Simulation summary

When the removal of one surface atom as TiCl4(g) on initially bare TiN(111), ending in Ti, after replacing 3.2 N per nm² by 3 Cl each (surface unit cell of 0.93 nm²) is calculated with RPBE//r²SCAN+rVV10 (remark: not checked against measurements; an upper bound; r2SCAN+rVV10's magnetism here may be an artefact), the E_rem, lowest value among the sites found, any ligands sourced from the surface is 4.52 eV. We ran HSE06+D3(BJ) on a vacant S site near the amorphous Al2O3/monolayer MoS2 interface (depth 1.5 Å in the MoS2 monolayer from interface 2, 3 Mo neighbours) (remark: one site in one model; a nearby site is lower; a lower state of another sort isn't counted; a broken-symmetry spin state; this method missed its lab check) and found that its trap level Et(0/-1) measured from EV of the MoS2 monolayer is 1.44 eV, its transition level below conduction band of monolayer MoS2 (0/-1) is 0.68 eV, its (0/-1) charge transition level above the VBM of amorphous Al2O3 is 2.58 eV, its CTL (0/-1) depth below the a-Al2O3 CBM is 2.86 eV, its trap level Et(-1/-2) measured from EV of the MoS2 monolayer is 2.10 eV and its transition level below conduction band of monolayer MoS2 (-1/-2) is 0.02 eV. When an isolated pair of neutral Cl and As atoms (lowest electronic state found, head-on collision, by centre-of-mass energy) is calculated with scalar-relativistic r²SCAN (remark: not checked against measurements), the internuclear separation at closest approach for E = 1 eV is 1.659 Å, the internuclear separation at closest approach for E = 3 eV is 1.593 Å, the internuclear separation at closest approach for E = 10 eV is 1.452 Å, the internuclear separation at closest approach for E = 30 eV is 1.258 Å, the internuclear separation at closest approach for E = 100 eV is 0.990 Å and the internuclear separation at closest approach for E = 300 eV is 0.734 Å. When a Zn atom (bonded to 4 O; 2.67 Å from the defect) at interstitial H (charge +1; as a hydroxyl; nearest metals Zn at 2.4 Å, Zn at 2.4 Å, In at 2.6 Å, Zn at 2.7 Å and In at 2.9 Å) in a-InGaZnO4 (cooling rate 3 K/ps) is calculated with HSE06 on r²SCAN geometries (remark: such values missed their lab check; a learned potential made the glass), the ⁶⁷Zn C_Q is 20.4 MHz. When the reaction O-H* + HfCp(NMe2)3 → O-Hf(C5H5)(NMe2)2* + HNMe2 (HfCp(NMe2)3 = (cyclopentadienyl)tris(dimethylamido)hafnium) at a full inhibitor layer of (dimethylamino)trimethylsilane (bound by SiMe3(NMe2) + H* → SiC3H9* + C2H7N; 2.5 per nm²) on non-crystalline HfO2 with 6.7 surface OH groups per square nanometer (1.19 nm² surface unit cell) is calculated with HSE06-D3(BJ)//r²SCAN+rVV10 (remark: not checked against measurements; a surface atom is drawn up, over an unknown barrier; an unconfirmed saddle; one patch of a glass that a learned potential made), the TS energy relative to separated reactants is 1.21 eV, the activation energy from the adsorbed state is 2.16 eV and the inhibitor-induced shift in transition-state energy (inhibited minus uninhibited surface, each at its best site) is 2.96 eV. When the Σ5 (001) twist grain boundary in rock-salt TaC is calculated with RPBE (remark: not checked against measurements), the W_sep is 0.53 J/m^2. When NiRhP (P4/nmm) (r2SCAN structure) is calculated with PBEsol + Boltzmann transport with a constant mean free path (remark: the same calculation in r2SCAN missed its lab check), the effective carrier density derived from the magnitude of the averaged Hall coefficient at 295 K is 5.89 ×10²² cm⁻³ and the Hall mobility μH at 295 K per nanometer of mean free path is 0.352 cm²/(V s). When As(i) in tetragonal perovskite barium titanate is calculated with G0W0@r²SCAN + r²SCAN relaxation energies (remark: the perfect host is probably unstable at 0 K; a lower state may be missing; a charge may not be stable; the host's gap is unsure; not converged with the cell's size; not checked against measurements), the transition level (3+/4+) above Ev is 1.04 eV. We ran r²SCAN molecular dynamics on the recoil ejection of SiF from the surface of Si0.5Ge0.5(100)-(2×1), with one H on each dimer atom, then modified (H replaced by F: 1.6 per nm²) (COM kick to SiF along the outward normal, E_recoil = 7.469 eV, 3 Si-Ge bonds to slab, group's Si at depth 1.53 Å from topmost atom, A_cell = 1.22 nm², T = 0 K, one run) and found that its ΔE_pot(t = 10.3 fs) is 1.07 eV, its ΔE_pot(t = 20.8 fs) is 2.86 eV, its ΔE_pot(t = 32.8 fs) is 4.21 eV, its ΔE_pot(t = 49.3 fs) is 4.74 eV, its ΔE_pot(t = 65.8 fs) is 4.96 eV and its ΔE_pot(t = 86.8 fs) is 5.36 eV. When Rh interstitial in hydrogenated amorphous silicon nitride (a-SiN:H, 20 at.% H) (Fermi level in the centre of the gap) is calculated with PBEsol on r²SCAN geometries (remark: not checked against measurements; the glass is a bond-switching model; no lower charge was tried), the equilibrium charge state is -1 e. We ran r²SCAN-D4//ωB97X-D3(BJ) on dissociative ionization of gaseous IrCl(CO)2 by electron impact to give IrCl(CO) + CO⁺ + 2 e⁻ (remark: not checked against measurements; includes a large, rough spin-orbit shift) and found that its Eth (thermochemical, 0 K) is 16.75 eV. When V on Co's site in CoSi2 (Fm-3m) is calculated with r2SCAN meta-GGA (remark: not checked against measurements), the defect formation energy relative to the lowest-energy V site at the Co-rich limit where a native defect becomes spontaneous is 2.81 eV, the defect formation energy relative to the lowest-energy V site at the Si-rich limit where a native defect becomes spontaneous is 1.87 eV and the formation energy above that of the most favorable V site, for chemical potentials at the middle of their allowed range is 2.34 eV. We ran LAK + Boltzmann transport with a constant mean free path on hexagonal Zr5AgIn3 (P63/mcm) (r2SCAN-relaxed structure) (remark: the same calculation in r2SCAN missed its lab check; a component's sign depends on the scattering that is assumed; so anisotropic that a polycrystal's value can lie far from the mean) and found that its ordinary low-field Hall coefficient RH for B ∥ a at 295 K (negative for electrons) is -0.334 ×10⁻¹⁰ m³/C, its low-field ordinary RH (295 K, H ∥ c) is 5.92 ×10⁻¹⁰ m³/C and its directional mean of the ordinary Hall coefficient for ωcτ ≪ 1 at 295 K (RH < 0 for electrons) is 1.75 ×10⁻¹⁰ m³/C. We ran r²SCAN + transition-state theory with a kT/h prefactor on a Si dangling bond (backed by two Ge and one Si) near the interface of HfO2/SiO2 on Si0.75Ge0.25(001) strained to Si (0.6 Å into the Si0.75Ge0.25 from interface 4, the lower (001) face of Si0.75Ge0.25 against SiO2, total charge 0, reaction: Si• + HF → Si-F + H) (remark: one path at one site in one model; a route with other bond changes is lower; the released atom ends up bonded, not free; not checked against measurements) and found that its log10 kf (kf in s⁻¹, ZPE-corrected) at 125 °C is -4.0, its log10 kf (kf in s⁻¹, ZPE-corrected) at 400 °C is 3.1, its log10 kr (s⁻¹, ZPE-corrected, T = 125 °C) is -7.1 and its log10 kr (s⁻¹, ZPE-corrected, T = 400 °C) is 1.3. We ran ωB97M-V//ωB97X-D3(BJ) on the loss of one Rh atom from Rh(NO) to give NO in the gas phase (remark: not checked against measurements; unsure, as CCSD(T) disagrees; a ground state's spin is unsure; an atom's spin-orbit lowering may be too small) and found that its bond cleavage energy at 0 K is 2.25 eV. When gaseous RuH(PF3) (name: hydrido(trifluorophosphine)ruthenium) is calculated with binary-encounter-Bethe (BEB) theory on Hartree-Fock orbitals with an ωB97M-V threshold (remark: not checked against measurements; Hartree-Fock's electronic state may differ from DFT's), the total electron ionization cross section at 70 eV is 11.5 Å², the total electron ionization cross section at 100 eV is 11.7 Å², the total electron ionization cross section at 200 eV is 10.0 Å², the total electron ionization cross section at 500 eV is 6.30 Å² and the total electron ionization cross section at 1000 eV is 3.93 Å². We ran HSE06-D3(BJ)//r²SCAN+rVV10 on the reaction O-H* + HfCp(OMe)3 → O-Hf(OMe)3* + CpH (HfCp(OMe)3 = (cyclopentadienyl)trimethoxohafnium) on wurtzite-type CoO(0001) surface with a bridging OH coverage of 5.7 nm⁻² (model of the native oxide of Co) (1.40 nm² surface unit cell) (remark: r2SCAN+rVV10 missed its lab check on barriers; other bonds change too) and found that its TS energy relative to separated reactants is -1.40 eV. When the reaction BuCCH → C6H9* + H* (by C-H scission, opening one of the surface's Si-O bonds; BuCCH = 1-hexyne) on methylated amorphous SiO2 as a model for SiOCH, with 2.8 Si–CH3 nm⁻² and 1.4 OH nm⁻² (surface cell area 1.45 nm², p = 10 Pa) is calculated with transition-state theory on ωB97M-V//r²SCAN+rVV10 (remark: r2SCAN+rVV10 missed its lab check on sticking probabilities; one patch of a glass that a learned potential made; the product can fall back, so it assumes a further step that takes 1 s; the slab may have a lower form; with estimated vibrations), the common logarithm of the net per-site reaction rate in s⁻¹ at 150 °C, competition from other reactions ignored is -22.6, the common logarithm of the net per-site reaction rate in s⁻¹ at 250 °C, competition from other reactions ignored is -18.5, the common logarithm of the net per-site reaction rate in s⁻¹ at 350 °C, competition from other reactions ignored is -15.7 and the common logarithm of the net per-site reaction rate in s⁻¹ at 450 °C, competition from other reactions ignored is -13.8. When gaseous SnCl(NMe2)2 (name: chlorobis(dimethylamido)tin) is calculated with binary-encounter-Bethe (BEB) theory on Hartree-Fock orbitals with an ωB97M-V threshold (remark: not checked against measurements; its ionization threshold is unsure), the peak total electron-impact ionisation cross-section is 22.1 Å² and the electron energy at which the ionization cross section peaks is 72 eV. When RhAl (Pm-3m) is calculated with PBEsol + non-self-consistent spin-orbit coupling on rescaled r²SCAN geometries (remark: not checked against measurements), the area-normalised bulk conductance in the ballistic limit ([10-1] direction, 300 K) is 0.422 ×10¹⁵ S/m². We ran transition-state theory on rev-vdW-DF2//r²SCAN+rVV10 on the reaction [C4H7O]* + Mo(CO)6 → [C4H7O]Mo(CO)5* + CO at a full inhibitor layer of butanal (bound by butanal → C4H7O* + ½ H2; 5.9 per nm²), less one molecule per cell, on bare Mo(110) (1.54 nm² cell, gas at 10 Pa) (remark: not checked against measurements; a higher saddle may lie on the way; an unconfirmed saddle; with estimated vibrations) and found that its log10 of the first-order rate constant for reaction of the adsorbed species, in s⁻¹, at 250 °C is -15.7. When the surface reaction N2H4(ads) + Cl(ads) → NH2NH(ads) + HCl(ads) on Rh(111) bearing 6.0 preadsorbed Cl per nm² (1.01 nm² surface supercell) is calculated with rev-vdW-DF2 (remark: this method missed its lab check on clean surfaces' barriers), the energy barrier measured from the isolated adsorbed reactants is 1.49 eV, the reverse activation barrier from the separately adsorbed products is 0.61 eV and the transition-state energy relative to that on the clean surface, both referenced to the gas phase is 0.36 eV. We ran DFT-LDA on polar orthorhombic (Pca21) Hf0.5Zr0.5O2 with Gd on 3.12% of the cation sites and F on 1.56% of the anion sites (stress-free, Zr16Hf15GdO63F SQS supercell, one configuration) (remark: not checked against measurements) and found that its ε∞ (mean) is 5.28. We ran ωB97M-V//ωB97X-D3(BJ) on the gas-phase dissociative ionization e⁻ + CFCl2I → CFClI + Cl⁺ + 2 e⁻ and found that its Eth (thermochemical, 0 K) is 16.18 eV. We ran r²SCAN-D4//ωB97X-D3(BJ) on the gas-phase reaction e + SO2Br2 → SO2Br⁺ + Br + 2e with rearrangement of the fragment ion (remark: not checked against measurements) and found that its Eth (thermochemical, 0 K) is 11.91 eV. When the initial uptake of tricarbonyl(2,3-dimethylbutadiene)ruthenium with no inhibitor on clean Mo(110) vs. methylated amorphous SiO2 as a proxy for SiOCH, with Si-CH3 and OH densities of 2.8 and 1.4 nm⁻² (precursor supplied at 10 Pa) is calculated with transition-state theory on rev-vdW-DF2//r²SCAN+rVV10 (no better than guessing on published processes) (remark: this method missed its lab check on sticking probabilities; first steps on ideal surfaces, not a film's selectivity; one patch of a glass that a learned potential made; the slab may have a lower form; this approach missed its lab check on selectivity; uptake on Mo(110) may be too high; uptake on SiOCH may be too low), the lg of the substrate-to-substrate uptake rate ratio, Mo(110) divided by SiOCH, T = 150 °C is 14.3. We ran r2SCAN meta-GGA on a freestanding 2.23-nm-thick (110)-oriented thin film of cubic nickel monoaluminide (NiAl) (Pm-3m) (11-layer slab) (remark: this method missed its lab check on elements' work functions) and found that its workfunction ϕ is 4.83 eV. When the gas-phase reaction VEt4 → VEt3 + Et is calculated with PBE0-D3(BJ), the interatomic distance from vanadium to the carbon atom of the leaving ligand in the reactant is 2.013 Å, the sum of Wiberg-Mayer bond orders to the leaving ligand is 0.86, the relaxed force constant of the cleaved bond, before cleavage is 190 N/m, the Bader charge of the leaving ligand in the reactant is -0.42 e and the electronic dissociation energy to unrelaxed fragments is 261 kJ mol⁻¹. We ran r2SCAN meta-GGA on a Zn atom (bonded to 5 O; 3.11 Å from the defect) at an O vacancy (charge +2; the missing O was bonded to 1 Ga and 3 Zn; nearest metals Zn at 2.2 Å, Zn at 2.4 Å, Ga at 2.4 Å, Zn at 2.6 Å and Ga at 3.1 Å) in a-In–Ga–Zn–O with cation ratio In:Ga:Zn = 1:1:4 (remark: such values missed their lab check; a learned potential made the glass) and found that its ⁶⁷Zn C_Q is -6.5 MHz and its η (EFG) is 0.56. When CsCl-type MgAg (r2SCAN-relaxed structure) is calculated with HSE06 + Boltzmann transport with a constant relaxation time (remark: the same calculation in r2SCAN missed its lab check on Hall coefficients for a constant mean free path), the weak-field ordinary Hall coefficient at 295 K is -0.075 ×10⁻¹⁰ m³/C. When loss of one I atom from adsorbed SiHI3 to the surface, forming SiHI2* and I*, on Si-terminated TaSi2(10-12) is calculated with RPBE//rev-vdW-DF2, the transition-state energy relative to the gas-phase reactant is 0.60 eV. We ran GGA-PBEsol on w-AlN:Y with Y at 33.3% of cation sites ((0001) film, εxx = εyy = +3%, single SQS cell (Al32Y16N48)) (remark: the same calculation in r2SCAN+rVV10 missed its lab check) and found that its kt^2 is 22.5 %.